First-principles data

Q: What does DFT-PBEsol give for rhombohedral Ta4 W1 (space group R3̄m) ([112̄0] axis strained uniaxially by -4.5%)?
A: The density of states within about 0.2 eV of the Fermi energy is 1.021 states/eV per atom, the elastic strain energy is 21.21 meV atom⁻¹ and the σ_uniaxial (tensile > 0) is -8.421 GPa.

Q: What does PBEsol+D3(BJ) give for rhombohedral Be1 S3 Se2 Zn4 (space group R3m)?
A: The hole effective mass m_h* harmonically averaged over directions is 0.377 m_e.

Q: What does DFT (LDA) give for tetragonal As4 Cd2 Ge1 Sn1 (space group I4̄)?
A: The ΔE_mix vs. I4̄2d CdSnAs₂ and I4̄2d CdGeAs₂ is 3.070 meV atom⁻¹ and the max. Γ phonon freq. (computed cell) is 254.0 cm-1.

Task: estimate the LDA (VWN) result for hexagonal Ca1 Ge1 Zn1 (space group P6₃/mmc) (lattice parameters set to CaZnSi values).
Answer: density of states within about 0.2 eV of the Fermi energy 0.251 states/eV per atom

Q: What does Hartree-Fock give for orthorhombic Al2 Ga3 In1 Sb6 (space group C222)?
A: The volume per atom is 31.2 A^3/atom.

Task: estimate the WC result for cubic Li1 Rh1 Sn1 Zr1 (space group F4̄3m).
Answer: calculated lowest direct bandgap 1.901 eV

Q: What does DFT (r2SCAN) give for monoclinic Cd1 Ga1 Na1 Te3 (space group Cm) (remark: doubtful: the cell is unstable against strain in DFT)?
A: The arithmetic mean of the Voigt and Reuss shear moduli is 6.30 GPa, the modulus of elasticity (Hill average) is 17.68 GPa, the Poisson's ratio (Hill) is 0.403, the isotropic aggregate V_P is 2.881 km/s, the polycrystalline transverse sound velocity is 1.164 km/s and the θ_D from elastic constants is 120.0 K.

Q: What does rVV10 give for Mn3Te4 (space group R-3m)?
A: The arithmetic mean of the Voigt and Reuss shear moduli is 15.58 GPa, the modulus of elasticity (Hill average) is 40.40 GPa, the stiffness matrix element C11 is 66.43 GPa, the stiffness matrix element C12 is 21.32 GPa, the stiffness matrix element C13 is 19.66 GPa and the stiffness matrix element C33 is 48.09 GPa.